{"formula": "C7H3F2As", "sg": "#11", "case": "under an applied pressure of 2 GPa", "xc": "HSE06+D3", "volume [A^3/atom]": 11.8}
{"formula": "NaO4U", "sg": "#166", "xc": "DFT-PBEsol", "minimum optical phonon frequency ω_min at the Γ point (imaginary modes negative) [cm-1]": 118.0}